Computed values

isolated Ag adatom on Mo(110) under 1.5% biaxial compressive strain; DFT (PBEsol) (remark: not checked against measurements); adatom migration barrier for hopping in the most favorable direction: 0.185 eV
magnesium adatom on iron (100); r2SCAN+rVV10 (remark: this method missed its lab check on barriers); adatom migration barrier for hopping in the most favorable direction: 0.307 eV; exchange-mechanism migration barrier of the adatom at the surface: 0.936 eV
lone W adatom on two epitaxial Ru monolayers strained to the in-plane lattice of the underlying Ir(111); RPBE (remark: not checked against measurements; the added element's arrangement is assumed); adatom migration barrier for hopping in the most favorable direction: 0.570 eV
one Nb adatom on H-terminated Ru(0001) with H in every fcc hollow; rev-vdW-DF2 (remark: the same calculation in r2SCAN+rVV10 missed its lab check on barriers; the adatom is metastable, as it's lower once it enters or rearranges the surface; it may sink or react before it hops); adatom migration barrier for hopping in the most favorable direction: 0.809 eV
chlorine adatom on rhodium (100); r2SCAN+rVV10 (remark: this method missed its lab check on barriers; the program warned about an electronic state); adatom migration barrier for hopping in the most favorable direction: 0.240 eV
a single Al adatom on Ag(111) under 3% of biaxial tension; r2SCAN+rVV10 (remark: not checked against measurements); adatom migration barrier for hopping in the most favorable direction: 0.035 eV; exchange-mechanism migration barrier of the adatom at the surface: 0.493 eV
lone V ad-atom directly on TaC(100), with no layer in between; rev-vdW-DF2 (remark: the same calculation in r2SCAN+rVV10 missed its lab check on barriers); adatom migration barrier for hopping in the most favorable direction: 0.197 eV
nickel adatom on niobium (110); DFT (PBEsol) (remark: the same calculation in r2SCAN+rVV10 missed its lab check on barriers); adatom migration barrier for hopping in the most favorable direction: 0.413 eV